Ga1 N1 (P63mc, hexagonal), magnesium interstitial at an a-type edge dislocation threading along [0001], Burgers vector 1/3⟨11-20⟩, line along [0001], glide plane (1-100), core structure: 5/7 ring, one defect per 10.4 Å of line / DFT-r2SCAN / distance between magnesium and its closest atom in the bulk, charge +2 2.04 Å / Löwdin charge of Mg in the bulk, charge state +2 1.74 e
Si (Fd-3m), Mg on Si's site at the 90° Shockley partial, Burgers vector 1/6⟨112⟩, line along ⟨110⟩, glide plane (111), core structure: glide set, with the double-period reconstruction, one defect per 15.4 Å of line / DFT-r2SCAN / distance between magnesium and its closest atom in the bulk, charge -1 2.51 Å / Löwdin charge of Mg in the bulk, charge state -1 1.37 e / local magnetic moment of Mg in the bulk host, charge state -1 (Hirshfeld partitioning) 0.10 Bohr magnetons